{"compound": "Mn5Co6Si", "space_group": "Immm, No. 71", "system": "+3% biaxial strain in the (001) plane", "method": "DFT-r2SCAN", "density of electronic states g(E) within roughly 0.4 eV on either side of the Fermi level [states/eV per atom]": 0.627, "spin polarisation of the electronic states near the Fermi level [%]": 60.30, "max. atomic spin moment m_s [μB]": 3.161}